With LAK, we obtain for BaSrTi2O6 (BST50) [P4mm] a theoretical largest Eg near the Fermi energy of 2.403 eV and a theoretical HOMO-LUMO gap of 2.403 eV. Experiment gives Ba0.5Sr0.5TiO3 (alloy, Pm-3m) an optical gap of 3.96 eV (film).
Calculations on a substitutional fluorine impurity at the oxygen site in MnO (manganese(II) oxide) [R-3m] (substitution level 1/14) with PBE yield a ΔE_sub of 0.8 eV.
Calculations on In4N3Br3 [Cm] with MACE-MPA-0 (machine-learned potential) yield a Hill-averaged shear modulus GH of 10.84 GPa, a Young's modulus (Voigt–Reuss–Hill average) of 29.26 GPa, a highest Γ-point phonon frequency of the simulation cell of 666.8 cm-1, a Voigt-Reuss-Hill Poisson ratio ν_VRH of 0.350, a polycrystalline longitudinal elastic wave velocity vl of 3.092 km s⁻¹ and a polycrystalline transverse sound velocity of 1.485 km s⁻¹.
Calculations on the rock-salt hafnium nitride(001) surface [Fm-3m] (slab thickness = 9.1 Å) with PBE yield a workfunction of 2.3 eV. Experiment gives HfN (Fm-3m) a work function of 3.7 eV.